Calculated properties

According to r²SCAN, the (011) surface of LiScZr15O31 [P1] has a γ_surf of 1.10 J/m².

At the r2SCAN+rVV10 level, the Se1 Te3 Zn4 (110) surface [P-43m] shows a γ_surf of 0.44 J/m².

At the r²SCAN level, Ag1 Ca3 Si3 [C2/m] shows a ΔHf of -0.55 eV atom⁻¹.

According to r2SCAN+rVV10, the (010) surface of MgAlAsTe [Pca21] has a γ_surf of 0.44 J/m².

According to r²SCAN, the (010) surface of KLiTa4Te3 [Cmcm] (remark: on the Te side of (010), next to Ta and Te) has a r²SCAN barrier height Eb for dissociative chemisorption of gaseous H2 of 2.08 eV, a DFT-r2SCAN transition-state energy for bond cleavage in H2 of 2.08 eV and an EFS(H2 dissociation, adjacent fragments, r²SCAN) of 1.78 eV.

At the r²SCAN level, the orthorhombic CuSe (010) surface shows a γ_surf of 0.35 J/m².

At the r2SCAN+U level, SrMoO3 [C2/m] shows a maximum magnetic moment on an individual atom of 1.02 μB, a magnetization of 0.00 T and a min(E_non-FM) − EFM of -104 meV per magnetic atom.

At the r²SCAN level, Hf2 Lu2 N3 [R-3m] shows a modulus of rigidity of 142 GPa and a Young's modulus of 342 GPa.